Q: What does r²SCAN+U give for Ca3CoIrO6 (C2/c)?
A: The electron density-of-states effective mass is 21 m₀, the effective density of states in the conduction band at 300 K is 2.4e+21 per cm³, the energy distance to the next-lowest conduction band with the same spin orientation is 0.00 eV, the hole effective mass m_p* is 8.6 m₀, the m*_DOS,h is 7.1 m₀ and the effective density of states for holes at T = 300 K is 4.7e+20 per cm³.

Task: estimate the r²SCAN+rVV10 result for Sr2(O2)Br3 (C2/m).
Answer: nearest-neighbour spacing d(O–O) 1.34 Å, Sr–O nearest-neighbor distance 2.47 Å and Sr–Br nearest-neighbor distance 3.07 Å

Experiment gives In2S3 (I41/amd) a formation enthalpy of -356 kJ/mol.
Task: estimate the r²SCAN+rVV10 result for indium sulfide (Imm2).
Answer: formation energy -0.70 eV/atom

Task: estimate the r2SCAN result for VW2MnB4 (Pmm2).
Answer: C44 219 GPa, C55 209 GPa and C66 262 GPa

Q: What does r²SCAN+rVV10 give for Cs2NbTe3 (Cmcm)?
A: The volume is 42.7 Å3/atom.

Q: What does r2SCAN give for Co5Ni7 (Cmmm)?
A: The ρλ product along the least favorable axis is 9.57 ×10⁻¹⁶ Ω m² and the spin polarisation of the current is 67 %.

Q: What does r2SCAN give for ZrPd2Zn3 (P6/mmm)?
A: The C11 is 216 GPa, the C12 is 112 GPa, the C13 is 96.9 GPa, the C33 is 251 GPa and the C44 is 51.2 GPa.

Q: What does r²SCAN+U give for Bi2MnTiO6 (Pm)?
A: The average spin moment m_s per Mn site including the moments it induces is 5 μB.

Task: estimate the r2SCAN result for the 121Sb Mössbauer spectrum of Ba2Pd4In3Sb (P-4m2).
Answer: isomeric shift of Sb referred to InSb 0.43 mm/s, Sb quadrupole coupling constant 6.31 mm/s, principal component of the electric field gradient at the antimony site -14.4 ×10²¹ V/m² and Sb quadrupolar asymmetry parameter η_Q 0.00

Task: estimate the r2SCAN result for orthorhombic bismuth metasilicate (Cmc21).
Answer: mean atoms-in-molecules (AIM) charge on Bi 2.00 e, mean atoms-in-molecules (AIM) charge on Si 3.32 e and mean atoms-in-molecules (AIM) charge on O -1.46 e

Q: What does r2SCAN give for CuAlSiSe4 (I-4)?
A: The Bader volume averaged over Cu sites is 15.3 Å³, the Bader volume averaged over Al sites is 6.5 Å³, the Bader volume averaged over Si sites is 8.8 Å³ and the Bader volume averaged over Se sites is 33.0 Å³.

Q: What does r²SCAN+rVV10 give for Th5GeSb4 (I4/m)?
A: The plasma energy ħω_p is 3.96 eV, the RMS Fermi velocity is 5.42 ×10⁵ m/s, the electrical resistivity times electron MFP is 17.7 ×10⁻¹⁶ Ω m², the lowest plasma frequency ω_p is 3.80 eV, the maximum plasma energy ħω_p is 4.27 eV and the ρ × λ (best axis) is 16.1 ×10⁻¹⁶ Ω m².

Q: What does r2SCAN give for Rb2Pb(SeO3)2 (R-3m)?
A: The mean atoms-in-molecules (AIM) charge on Rb is 0.88 e, the mean atoms-in-molecules (AIM) charge on Pb is 1.43 e, the mean atoms-in-molecules (AIM) charge on Se is 1.94 e and the mean atoms-in-molecules (AIM) charge on O is -1.18 e.

Q: What does r2SCAN give for the 119Sn Mössbauer spectrum of Na6InSn2 (R-3m)?
A: The Sn isomer shift relative to CaSnO3 or SnO2 is 2.08 mm/s, the Mössbauer quadrupole splitting of tin is -1.15 mm/s, the principal component of the electric field gradient at the tin site is 13.9 ×10²¹ V/m² and the Sn quadrupolar asymmetry parameter η_Q is 0.00.

Q: What does r2SCAN give for Y2Ni2Pt5Cu (P4/mbm)?
A: The total magnetic moment per atom is 0.13 Bohr magnetons per atom.

Task: estimate the r2SCAN result for NdRuAsO (P4/nmm) (remark: metallic, and in good metals electrons carry most of the heat).
Answer: Pugh's ratio B/G 2.12, speed of sound (longitudinal) 4.73 km/s, transverse elastic wave velocity v_t 2.55 km/s, mean sound velocity v_m 2.84 km/s, T_Debye 326 K and κ_ph,min 0.81 W m⁻¹ K⁻¹